Calculated properties

SrZnOTe in #186, -1.5% (10-10) biaxial strain by HSE06 → theoretical direct band gap 2.945 eV